Calculated properties

Task: estimate the r2SCAN+rVV10 result for SiF4 adsorbed on α-cristobalite SiO2(101) with 4.9 single silanols per nm² (coverage 0.61 per nm², intact) (remark: this method missed its lab check).
Answer: adsorption energy (negative if bound) -0.36 eV

Q: What does optB88-vdW//rev-vdW-DF2 give for SiH3OC(CH3)(CHC(CH3)(O)) on NiSi(111), mixed Ni/Si termination (remark: the same calculation in rev-vdW-DF2 missed its lab check; a lower, chelated state may have been missed)?
A: The adsorption energy E_ads (negative = bound) is -2.25 eV and the energy of formation from CH4(g), H2O(g), SiH4(g) and H2(g) is 2.75 eV.

Task: estimate the rev-vdW-DF2 result for Ta(NtBu)(NEt2)3 adsorbed on TiN(111), with a full layer of O in the places of the next N (coverage 0.68 per nm², intact) (remark: not checked against measurements; an idealized termination; a bond of the surface opens).
Answer: adsorption energy (negative if bound) -1.82 eV

Q: What does rev-vdW-DF2 give for HN(CH3)2 adsorbed on the Co (0001) facet (remark: this method missed its lab check)?
A: The adsorption energy E_ads (negative = bound) is -1.10 eV and the ΔE_form with CH4, NH3 and H2 gases as the energy reference is 0.79 eV.

Task: estimate the ωB97M-V//r2SCAN+rVV10 result for CHF3 adsorbed on Si(100)-(2×1), with one Cl on each dimer atom (coverage 0.85 per nm², intact) (remark: not checked against measurements).
Answer: adsorption energy (negative if bound) -0.19 eV

Q: What does rev-vdW-DF2 give for RhCp(CO)2 adsorbed on Rh(111) precovered with 5.1 O per nm² (in-plane cell area 1.57 nm²) (remark: this method missed its lab check on clean surfaces)?
A: The adsorption energy E_ads (negative = bound) is -2.74 eV.

Q: What does rev-vdW-DF2 give for CO adsorbed on Si-terminated CoSi2(111) precovered with 3.6 CO per nm² (1.12 nm² cell) (remark: this method missed its lab check on clean surfaces)?
A: The adsorption energy E_ads (negative = bound) is -0.91 eV and the change in adsorbate binding energy from the clean surface (positive = weakened, negative = strengthened) is 0.62 eV.

Q: What does ωB97M-V//r2SCAN+rVV10 give for butanal adsorbed on amorphous Si2N2O with 1.7 NH2, 3.4 OH and 3.4 NH per nm² (coverage 0.85 per nm², intact) (remark: not checked against measurements; one small patch, and a learned potential made the glass; the surface is metastable, as it has a lower form)?
A: The adsorption energy (negative if bound) is -1.34 eV.

Q: What does RPBE//rev-vdW-DF2 give for SiHI3 adsorbed on Si-terminated hexagonal MoSi2(10-11) (remark: the same calculation in rev-vdW-DF2 missed its lab check)?
A: The adsorption energy E_ads (negative = bound) is 0.32 eV and the ΔE_form with HI, SiH4 and H2 gases as the energy reference is -1.49 eV.

Q: What does RPBE-D3//r2SCAN+rVV10 give for Zr(NEtMe)4 adsorbed on Si0.5Ge0.5(100)-(2×1), with one Cl on each dimer atom (associative (non-dissociative) adsorption at 0.41 nm⁻²) (remark: not checked against measurements; the gap nearly closes, so it's sensitive to the cell and method; one random arrangement of the alloy)?
A: The adsorption energy (negative if bound) is -0.61 eV.

Q: What does rev-vdW-DF2 give for adsorbed N2O on Ir(111) with preadsorbed CH2CHCH2 at 2.9 per nm² (in-plane cell area 1.03 nm²) (remark: this method missed its lab check on clean surfaces)?
A: The adsorption energy E_ads (negative = bound) is -0.90 eV and the change in adsorbate binding energy from the clean surface (positive = weakened, negative = strengthened) is -0.34 eV.

Task: estimate the HSE06-D3//r2SCAN+rVV10 result for Sn(NMe2)4 adsorbed on hydroxylated monoclinic HfO2(-111), with 2.3 terminal OH and 2.3 bridging OH per nm² (associative (non-dissociative) adsorption at 0.76 nm⁻²) (remark: not checked against measurements; at best metastable, as a reacted form is lower in r2SCAN+rVV10).
Answer: adsorption energy (negative if bound) -2.33 eV

Q: What does RPBE-D3//r2SCAN+rVV10 give for disilazane adsorbed on hydroxylated α-Al2O3(0001), with 15.3 bridging OH per nm² (associative (non-dissociative) adsorption at 0.73 nm⁻²) (remark: not checked against measurements)?
A: The adsorption energy (negative if bound) is -0.81 eV.

Q: What does ωB97M-V//r2SCAN+rVV10 give for aniline adsorbed on AlN(0001), with NH2 on three in four of the top Al atoms and NH3 on the rest (associative (non-dissociative) adsorption at 1.00 nm⁻²) (remark: not checked against measurements; the slab has an unscreened polarization field)?
A: The adsorption energy (negative if bound) is -0.71 eV.

Q: What does RPBE-D3//r2SCAN+rVV10 give for GaMe3 adsorbed on β-Si3N4(0001) with 6.0 OH and 6.0 NH per nm² (coverage 0.67 per nm², intact) (remark: not checked against measurements; the surface is metastable, as it has a lower form)?
A: The adsorption energy (negative if bound) is -0.59 eV.

Q: What does RPBE//rev-vdW-DF2 give for (CH3)3CNH2* on Si-terminated Mo3Si(110) (remark: the same calculation in rev-vdW-DF2 missed its lab check)?
A: The adsorption energy E_ads (negative = bound) is -0.30 eV and the ΔE_form with CH4, NH3 and H2 gases as the energy reference is 3.03 eV.

Q: What does HSE06-D3//r2SCAN+rVV10 give for adsorbed H2S on a fluorinated wz-ZnO (10-10) surface carrying 11.9 F atoms per nm² (associative (non-dissociative) adsorption at 0.75 nm⁻²) (remark: not checked against measurements; the surface is metastable, as it has a lower form; a bond of the surface opens)?
A: The adsorption energy (negative if bound) is -0.82 eV.

Task: estimate the ωB97M-V//r2SCAN+rVV10 result for ZrCl4 adsorbed on single-layer WS2 without a substrate (associative (non-dissociative) adsorption at 0.72 nm⁻²) (remark: not checked against measurements).
Answer: adsorption energy (negative if bound) -0.55 eV

Task: estimate the RPBE//rev-vdW-DF2 result for MoF4 adsorbed on Mo(321) (remark: the same calculation in rev-vdW-DF2 missed its lab check; some starts fell apart, so it may be short-lived).
Answer: adsorption energy E_ads (negative = bound) -3.62 eV and formation energy, ΔE_form, using solid Mo, HF gas and H2 gas as references -3.64 eV

Task: estimate the rev-vdW-DF2 result for SiCl2F2/PtSi(011), Si-terminated, axes b < a < c (remark: this method missed its lab check).
Answer: adsorption energy E_ads (negative = bound) -0.33 eV and energy of formation from HF(g), SiH4(g), HCl(g) and H2(g) -4.46 eV

Q: What does r2SCAN+rVV10 give for atomic H adsorbed on bare bixbyite In2O3(111) (surface concentration 0.56E14 cm-2) (remark: not checked against measurements; a self-trapped state could be lower; the gap nearly closes, so it's sensitive to the cell and method)?
A: The adsorption energy (negative if bound) is -3.54 eV and the ΔE_ads relative to ½ H2(g) is -1.20 eV.

Task: estimate the RPBE-D3//r2SCAN+rVV10 result for 1,2,4-triazole adsorbed on diamond(100)-(2×1), with one H on each dimer atom (associative (non-dissociative) adsorption at 0.99 nm⁻²) (remark: not checked against measurements).
Answer: adsorption energy (negative if bound) -0.30 eV

Task: estimate the ωB97M-V//r2SCAN+rVV10 result for NH3 adsorbed on single-layer WSe2 without a substrate (associative (non-dissociative) adsorption at 0.66 nm⁻²) (remark: not checked against measurements).
Answer: adsorption energy (negative if bound) -0.18 eV

Task: estimate the rev-vdW-DF2 result for CH3NC(CH3)NCH2 on CsCl-type RuSi(110) terminated by both Ru and Si (remark: this method missed its lab check).
Answer: adsorption energy E_ads (negative = bound) -2.40 eV and ΔE_form with CH4, NH3 and H2 gases as the energy reference 3.74 eV